Simulation summary

Silicon at the hafnium position complexed with niobium at the hafnium position in baddeleyite-type HfO2 (overall spin moment 1 μB when the defect charge is -2, 2 μB when it is -3) was studied in DD-r2SCAN (remark: may be a broken-symmetry spin state; the pair isn't bound at some charges; the host also self-traps holes; such values missed their lab check), where its emission width at 0 K (hole capture at charge -3) equals 0.60 eV. Within DD-r2SCAN, a vacant carbon site complexed with nitrogen at the carbon position in 4H-SiC (hexagonal and quasi-cubic C sites, net spin 0 μB at charge +1 and 1 μB at charge 0, metastable configuration at charge 0) (remark: a lower electronic state was found; such values missed their lab check) is found to have an emission width at 0 K (electron capture at charge +1) of 0.32 eV and an emission width at 0 K (hole capture at charge 0) of 0.38 eV.